{"formula": "clean Ru(0001) surface", "case": "band of the antisymmetric Si-C stretch of CH3 bonded to Ru and Si (one mode per cell) at the reacting site before the step SiMe3* → SiMe2* + Me* (earlier: SiMe3(NMe2) dissociates at its bond to NMe2), 1.0 nm² cell", "xc": "r2SCAN+rVV10", "remark": "not checked against measurements", "IR band intensity per simulation cell (electric field along the surface normal) [km/mol]": 0.0}
{"formula": "α-cristobalite SiO₂(101) slab bearing 4.9 single silanols (≡Si-OH) per square nanometer of surface", "case": "band of the Si-O stretch of OH bonded to Si (mixed with the motion of the slab's own bonds; 2 modes per cell) at the reacting site after the step O-MoCl4* + SiH4 → O-MoHCl3* + SiH3Cl (earlier: MoCl5 binds at O-H and loses Cl as HCl), 1.6 nm² cell", "xc": "r2SCAN+rVV10", "remark": "not checked against measurements; noisy force constants; the product may have lower forms", "IR band intensity per simulation cell (electric field along the surface normal) [km/mol]": 32}
{"formula": "OH/H-terminated Si(100)-(2×1) (one of each per dimer, all OH on the same side of the dimer row)", "case": "band of the C-C stretch of CH3 bonded to C (mixed with the rock of CH3 bonded to C; the higher in wavenumber of 2 such; 2 modes per cell) at the reacting site after the step O-H* + Hf(NEtMe)4 → O-Hf(NEtMe)3* + HNEtMe, 1.2 nm² cell", "xc": "PBEsol", "remark": "not checked against measurements; the product may have lower forms; rough, from few k-points", "IR intensity per cell summed over both in-plane directions [km/mol]": 7.1}
{"formula": "clean Mo(110) surface", "case": "band of the up-and-down vibration of H bonded to three Mo (mixed with the in-plane vibration of H bonded to three Mo; one mode per cell) at the reacting site after the step Me* → CH2* + H* (earlier: Me is adsorbed alone), 1.1 nm² cell", "xc": "PBEsol", "remark": "not checked against measurements; the product may have lower forms", "IR band intensity per simulation cell (electric field along the surface normal) [km/mol]": 0.8}
{"formula": "amorphous InGaZnO₄ with 6.9 OH/nm²", "case": "band of the Zr-Cl stretch of Cl bonded to Zr (one mode per cell) at the reacting site before the step O-ZrCl3* + H2O → O-ZrCl2(OH)* + HCl (earlier: ZrCl4 binds at O-H and loses Cl as HCl), 1.2 nm² cell", "xc": "rev-vdW-DF2", "remark": "not checked against measurements; one small patch, and a learned potential made the glass; other bonds also changed, which the equation doesn't show", "IR band intensity per simulation cell (electric field along the surface normal) [km/mol]": 51}
{"formula": "hydroxylated monoclinic HfO2(-111), with 2.3 terminal OH and 2.3 bridging OH per nm²", "case": "band of the Hf-O stretch of OH bonded to Hf (one mode per cell) at the reacting site before the step O-H* + Si(nPr)Cl3 → O-Si(nPr)Cl2* + HCl, 1.3 nm² cell", "xc": "PBEsol", "remark": "not checked against measurements; less sure, as it couples to atoms that were held; rough, from few k-points", "IR intensity per cell summed over both in-plane directions [km/mol]": 26}
{"formula": "iridium(111) carrying a quarter monolayer of oxygen in fcc hollows, (2×2)", "case": "band of the antisymmetric Pt-C stretch of CH3 bonded to Pt (one mode per cell) at the reacting site after the step Pt(MeCp)Me3 → C9H15Pt* + H* (Pt(MeCp)Me3 dissociates at a C-H bond of the ring's methyl), 1.0 nm² cell", "xc": "rev-vdW-DF2", "remark": "not checked against measurements; the product may have lower forms", "IR band intensity per simulation cell (electric field along the surface normal) [km/mol]": 0.1}
{"formula": "bare AlN(101̄0) surface", "case": "band of the symmetric Si-C stretch of CH3 bonded to Si (mixed with the antisymmetric Al-N stretch of N bonded to three Al and Si; the lower in wavenumber of 2 such; one mode per cell) at the reacting site after the step SiMe3(NMe2) → SiMe3* + NMe2*, 0.9 nm² cell", "xc": "PBEsol", "remark": "not checked against measurements; the product may have lower forms; rough, from few k-points", "IR intensity per cell summed over both in-plane directions [km/mol]": 130}
{"formula": "clean h-La₂O₃(0001) surface", "case": "band of the rock of CH3 bonded to N (mixed with the antisymmetric N-C stretch of CH3 bonded to N; the 3rd highest in wavenumber of 4 such; one mode per cell) at the reacting site after the step SiMe3(NMe2) → SiMe3* + NMe2*, 1.2 nm² cell", "xc": "rev-vdW-DF2", "remark": "not checked against measurements; the product may have lower forms", "IR band intensity per simulation cell (electric field along the surface normal) [km/mol]": 0.0}
{"formula": "β-Si₃N₄(0001) with surface densities of 6.0 nm⁻² for NH₂ and 6.0 nm⁻² for NH", "case": "band of the antisymmetric N-H stretch of weakly hydrogen-bonded NH2 bonded to Si (3 modes per cell) at the reacting site before the step N-H* + Ru(EtCp)(dmpd) → N-Ru(EtCp)* + Hdmpd (dmpd = 2,4-dimethylpentadienyl), 1.5 nm² cell", "xc": "PBEsol", "remark": "not checked against measurements", "IR band intensity per simulation cell (electric field along the surface normal) [km/mol]": 23}
{"formula": "clean Rh(111) surface", "case": "band of the antisymmetric deformation of CH3 bonded to two Rh (the higher in wavenumber of 2 such; one mode per cell) at the reacting site after the step OMe* → O* + CH3* (earlier: OMe is adsorbed alone), 1.0 nm² cell", "xc": "r2SCAN+rVV10", "remark": "not checked against measurements; the product may have lower forms", "IR band intensity per simulation cell (electric field along the surface normal) [km/mol]": 0.0}
{"formula": "fully OH-covered Si-face 4H-SiC(0001) surface (one OH on each surface Si)", "case": "band of the bend of OH bonded to Si (9 modes per cell) at the reacting site before the step O-H* + MoO2Cl2 → O-MoO2Cl* + HCl, 1.0 nm² cell", "xc": "rev-vdW-DF2", "remark": "not checked against measurements; an idealized termination", "IR band intensity per simulation cell (electric field along the surface normal) [km/mol]": 270}
{"formula": "clean Si₀.₇₅Ge₀.₂₅(001) with the 2×1 reconstruction", "case": "band of the Si-H stretch of SiH bonded to two Cl and Si (one mode per cell) at the reacting site after the step SiH2Cl2(g) → SiHCl2* + H* (at the two atoms of one dimer (bare Si and bare Si)), 2.4 nm² cell", "xc": "r2SCAN+rVV10", "remark": "not checked against measurements; the product may have lower forms", "IR band intensity per simulation cell (electric field along the surface normal) [km/mol]": 0.3}
{"formula": "(2×1)-O on W(110), 0.5 ML, threefold hollow adsorption", "case": "band of the Hf-Cl stretch of Cl bonded to Hf and W (mixed with the W-O stretch of O bonded to Hf and two W; one mode per cell) at the reacting site after the step HfCl4 → HfCl3* + Cl*, 1.1 nm² cell", "xc": "rev-vdW-DF2", "remark": "not checked against measurements; the product may have lower forms", "IR band intensity per simulation cell (electric field along the surface normal) [km/mol]": 1.5}